Computed values

diamond cubic Si [Fd-3m], C(i) defect, charge 0, C2v symmetry, local vibrational mode: the 2nd highest of 2, mainly a stretch of Si-C by PBEsol at r²SCAN's lattice → harmonic vibrational frequency (64-site supercell, single k-point) 893 1/cm
Q³ α-cristobalite SiO2(101) surface (4.9 SiOH nm⁻²), band of the bend of CH bonded to two C and Hf (the 4th highest in wavenumber of 5 such; 6 modes per cell) at the reacting site after the step O-H* + Hf(MeCp)2Me(OMe) → O-Hf(MeCp)2(OMe)* + CH4, 1.6 nm² cell by PBEsol (remark: such values missed their lab check in r2SCAN+rVV10; the product may have lower forms) → intensity-weighted average harmonic wavenumber 828 1/cm